Computed values

PdSeS(010) surface (P21/c, monoclinic), film thickness 5.8 Å by DFT (PBEsol) → ionization potential 5.21 eV
Sc2AlAs3 (Immm, orthorhombic) by DFT (PBEsol) (remark: doubtful: it includes the strain energy of another functional's geometry) → enthalpy of formation -0.92 eV per atom
GeSiO4 (Pmn21) by DFT (PBEsol) → unit-cell edge length a 2.785 angstrom, b lattice parameter 8.649 angstrom, lattice parameter c 4.301 angstrom, ρ_calc 5.281 g/cm^3, average nearest-neighbor distance 1.814 angstrom, average distance from Si to its 6 nearest neighbors 1.803 angstrom
PdNiSi2(100) surface (Pmn21, orthorhombic), film thickness 11.9 Å by DFT (PBE) → electronic density of states near the Fermi level (within about 0.2 eV) 0.396 states/eV per atom
ordered Mg0.5Zn0.5O(11-20) surface (P3m1, trigonal), film thickness 8.2 Å by DFT (LDA) → EA 4.14 eV
ordered Ta0.5Nb0.5N (P-6m2, hexagonal) by DFT (PBEsol) → electronic density of states near the Fermi level (within about 0.4 eV) 0.192 states/eV per atom
La3Pb7(100) surface (Cmmm, orthorhombic), film thickness 4.8 Å by PET-OMat-S (machine-learned potential) → E_surf 0.61 J/m²
1T-TiSe2 (P-3m1, trigonal), 2D form, 4-layer-thick film by DFT (PBE) → workfunction 5.33 eV